{"compound": "WBe₂₂", "space_group": "Fd3̄m, No. 227", "method": "r²SCAN", "Be–Be nearest-neighbor distance [angstrom]": 2.05, "distance between the nearest tungsten and beryllium atoms [angstrom]": 2.50}
{"compound": "Sc₆ZnGa₅", "space_group": "Cmmm, No. 65", "method": "r²SCAN", "⟨ε_2^inter⟩ (800–2500 nm)": 23}
{"compound": "NpO(SO4)", "space_group": "C2/c", "method": "r2SCAN+U", "principal component of the electric field gradient at the sulfur site [×10²¹ V/m²]": 0.75, "EFG asymmetry parameter η at the S site": 0.96, "abs(C_Q) for S [MHz]": 1.26, "position of the highest-frequency peak in the sulfur NQR spectrum [MHz]": 0.722}
{"compound": "Fe₄Ge", "space_group": "P1̄, No. 2", "method": "r²SCAN", "mean Bader charge on iron atoms [e]": 0.10, "mean Bader charge on germanium atoms [e]": -0.41}
{"compound": "TiCuAu₂", "space_group": "Pmmn, No. 59", "method": "r²SCAN", "principal component of the electric field gradient at the titanium site [×10²¹ V/m²]": 1.05, "EFG asymmetry parameter η at the Ti site": 0.06, "abs(C_Q) for Ti [MHz]": 6.27, "position of the highest-frequency peak in the titanium NQR spectrum [MHz]": 1.34, "principal component of the electric field gradient at the copper site [×10²¹ V/m²]": -1.08, "EFG asymmetry parameter η at the Cu site": 0.58}
{"compound": "Hf₂NiRh₅", "space_group": "Pbam, No. 55", "method": "r²SCAN", "Re ε_r at 633 nm wavelength": -2.2, "ε″(633 nm)": 14}
{"compound": "MnPd₅Cu₆", "space_group": "Immm, No. 71", "method": "r²SCAN", "maximum integrated spin magnetization within an atomic sphere [μ_B]": 4.12}
{"compound": "NaU₃O₅S₃", "space_group": "P6̄2m, No. 189", "method": "r²SCAN", "heat of formation [eV/atom]": -2.73}
{"compound": "orthorhombic Y₂W₃O₁₂", "method": "r²SCAN", "C44 [GPa]": 26.6, "C55 [GPa]": 11.5, "C66 [GPa]": 12.7}
{"compound": "La5Zn2N2", "space_group": "Ima2", "method": "r2SCAN+rVV10", "volume per atom [Å³ per atom]": 26.9}
{"compound": "RbK₂In₃Br₆", "space_group": "C2/m, No. 12", "method": "r2SCAN+rVV10", "abs(C_Q) for K [MHz]": 0.569, "position of the highest-frequency peak in the potassium NQR spectrum [MHz]": 0.286}
{"compound": "Cs₂PbCoBr₆", "space_group": "C2/m, No. 12", "method": "r2SCAN+U+rVV10", "band center ε_3d − E_VBM of occupied Co states [eV]": -3.67, "occupation n_4p per Br atom": 5.6, "band center ε_4p − E_VBM of occupied Br states [eV]": -1.72}